Cs3CoCl5 (#140), (101) surface plane, top layer a half layer of Cl, then Cl and Cs, from the bulk band edges by r2SCAN+U+rVV10 → VBM depth below vacuum 6.80 eV
double perovskite Ba2YNbO6, (111) surface plane, top layer a half layer of Y, then BaO3, from the bulk band edges by HSE → VBM depth below vacuum 3.75 eV
SrIr2P2 (P3221), (10-11) surface, ending in SrIr over P, from the bulk band edges by HSE → VBM depth below vacuum 3.41 eV
MnPSe3 (#148), (10-11) surface plane, top layer P, then Se, from the bulk band edges by r2SCAN+rVV10 → VBM depth below vacuum 5.83 eV
ordered Hg0.5Cd0.5Te (#160), (01-18) surface plane, top layer HgTe (out of HgCdTe2), then HgCdTe2, from the bulk band edges by r2SCAN+rVV10 → VBM depth below vacuum 5.32 eV
GaAlO3 (#33), (010) surface plane, top layer a half layer of O, then a half layer of O, Al, Ga2AlO3, O, O, Ga2AlO3, Al and 2 O, from the bulk band edges by r²SCAN → VBM depth below vacuum 8.15 eV
ordered Sb2Se1.5S1.5 (#26), (010) surface plane, top layer S, then Sb, Se, Se and Sb, from the bulk band edges by HSE → VBM depth below vacuum 6.23 eV
Ba2GaSbS5 (Pnma), (010) surface, ending in Ba over S, from the bulk band edges by r2SCAN+rVV10 → VBM depth below vacuum 3.89 eV
Cu3POSe3 (Cm), (001) surface, ending in half a plane of Cu over 2 Se, from the bulk band edges by HSE → VBM depth below vacuum 4.79 eV
Cs2CeCl6 (#164), (0001) surface plane, top layer Cs, then 3 Cl, from the bulk band edges by r2SCAN+rVV10 → VBM depth below vacuum 7.22 eV
SrS3 (#41), (011) surface plane, top layer Sr, then 2 S, from the bulk band edges by r2SCAN+rVV10 → VBM depth below vacuum 4.22 eV
NaSr3TaO6 (#167), (11-20) surface plane, top layer 2 Sr, then 2 O, from the bulk band edges by HSE → VBM depth below vacuum 4.60 eV
AlVW2O8 (#13), (010) surface plane, top layer 4 O, then AlV, from the bulk band edges by HSE → VBM depth below vacuum 4.76 eV
CuMg2AlSe4 (I-42m), (101) surface, ending in half a plane of Cu over Se, from the bulk band edges by HSE → VBM depth below vacuum 6.12 eV
HP-clinoenstatite MgSiO3, (001) surface plane, top layer O, then 2 O, from the bulk band edges by HSE → VBM depth below vacuum 8.28 eV
wurtzite-stannite Cu2ZnGeS4 (#31), (010) surface plane, top layer Cu2S2, then ZnGeS2, from the bulk band edges by HSE → VBM depth below vacuum 5.66 eV